fcc copper(100) deposited on tetragonal copper gallium diselenide (103), fit 2; r2SCAN+rVV10; minimum distance across the interface d_min: 2.40 Å; interface dipole barrier: -0.252 eV
L12 NbRh3(110) deposited on trigonal BaMg2As2(0001); r2SCAN+rVV10; minimum distance across the interface d_min: 2.43 Å; interface dipole barrier: 1.04 eV